First-principles data

formula	case	theory	remark	result
the reaction Al(C2H5)2F* → Al(C2H5)F* + C2H5* on Al/Ir-terminated IrAl(110)	-	rev-vdW-DF2	-	d$_{TS}$(Al-C), breaking bond 2.67 angstrom; transition-state imaginary-mode wavenumber with immobile slab atoms, sign dropped 43 cm⁻¹; net adsorbate charge at the transition state from Bader analysis 0.26 e; ΔE$_{ZPE}$‡ for the forward reaction -0.01 eV
dissociation of adsorbed Al(CH$_{3}$)I$_{2}$ into adsorbed AlI$_{2}$ and CH$_{3}$ on the Al-terminated Al$_{3}$Ta(110) surface	-	rev-vdW-DF2	the saddle has no imaginary mode on a rigid slab	d$_{TS}$(Al-C), breaking bond 3.63 angstrom; net adsorbate charge at the transition state from Bader analysis -1.29 e; ΔE$_{ZPE}$‡ for the forward reaction -0.04 eV
reaction Al(C2H5)3* → Al(C2H5)2* + C2H5* on Al-terminated θ-CuAl2(001) precovered with 2.2 dmap per nm²	1.83 nm² cell, dmap: 1-dimethylamino-2-propoxide	rev-vdW-DF2	the layer rearranges into a higher form than its reference, and a lower one may exist	d$_{TS}$(Al-C), breaking bond 2.88 angstrom; transition-state imaginary-mode wavenumber with immobile slab atoms, sign dropped 71 cm⁻¹; ΔE$_{ZPE}$‡ for the forward reaction -0.01 eV
the reaction AlH2(CH3)* → AlH2* + CH3* on Al-terminated Al3Ti(110)	-	rev-vdW-DF2	-	d$_{TS}$(Al-C), breaking bond 2.27 angstrom; transition-state imaginary-mode wavenumber with immobile slab atoms, sign dropped 82 cm⁻¹; net adsorbate charge at the transition state from Bader analysis -1.03 e; ΔE$_{ZPE}$‡ for the forward reaction -0.05 eV
the reaction Al(acac)(CH3)* → Al(acac)* + CH3* on Al/Rh-terminated RhAl(110)	acac: acetylacetonate	rev-vdW-DF2	-	d$_{TS}$(Al-C), breaking bond 2.62 angstrom; transition-state imaginary-mode wavenumber with immobile slab atoms, sign dropped 150 cm⁻¹; net adsorbate charge at the transition state from Bader analysis 0.39 e; ΔE$_{ZPE}$‡ for the forward reaction 0.00 eV
surface reaction Al(C$_{2}$H$_{5}$)$_{3}$Br* + ScBr$_{2}$* ⟶ Al(C$_{2}$H$_{5}$)$_{2}$Br* + Sc(C$_{2}$H$_{5}$)Br$_{2}$* on the Al/Sc-terminated Al$_{3}$Sc(111) slab	-	rev-vdW-DF2	the saddle is only one stage's, and another may be higher; DFT didn't follow the whole path	d$_{TS}$(Al-C), breaking bond 3.02 angstrom; C-Sc bond length in the transition state (forming bond) 2.28 angstrom; transition-state imaginary-mode wavenumber with immobile slab atoms, sign dropped 44 cm⁻¹; net adsorbate charge at the transition state from Bader analysis -0.58 e; ΔE$_{ZPE}$‡ for the forward reaction -0.03 eV
Al–Cp bond cleavage in adsorbed Al(N(CH$_{3}$)$_{2}$)(Cp) that leaves both Al(N(CH$_{3}$)$_{2}$) and Cp bound to Al/Co-terminated CoAl(110)	-	rev-vdW-DF2	-	d$_{TS}$(Al-C), breaking bond 2.82 angstrom; transition-state imaginary-mode wavenumber with immobile slab atoms, sign dropped 133 cm⁻¹; net adsorbate charge at the transition state from Bader analysis 0.08 e; ΔE$_{ZPE}$‡ for the forward reaction -0.01 eV
reaction Al(CH3CH(CH3)O)(C2H5)2* → Al(CH3CH(CH3)O)(C2H5)* + C2H5* on Al-terminated γ-TiAl(110)	-	rev-vdW-DF2	-	d$_{TS}$(Al-C), breaking bond 2.52 angstrom; transition-state imaginary-mode wavenumber with immobile slab atoms, sign dropped 92 cm⁻¹; net adsorbate charge at the transition state from Bader analysis -1.11 e; ΔE$_{ZPE}$‡ for the forward reaction -0.01 eV
reaction Al(CH3CH(CH2)CH3)(EtCp)* → Al(EtCp)* + CH3CH(CH2)CH3* on Al/Ni-terminated NiAl(110)	-	rev-vdW-DF2	-	d$_{TS}$(Al-C), breaking bond 2.73 angstrom; transition-state imaginary-mode wavenumber with immobile slab atoms, sign dropped 78 cm⁻¹; net adsorbate charge at the transition state from Bader analysis 0.06 e; ΔE$_{ZPE}$‡ for the forward reaction 0.00 eV
the reaction Al(C2H5)2F* → Al(C2H5)F* + C2H5* on Al-terminated RuAl(100)	-	rev-vdW-DF2	-	d$_{TS}$(Al-C), breaking bond 3.43 angstrom; transition-state imaginary-mode wavenumber with immobile slab atoms, sign dropped 38 cm⁻¹; net adsorbate charge at the transition state from Bader analysis -1.54 e; ΔE$_{ZPE}$‡ for the forward reaction -0.02 eV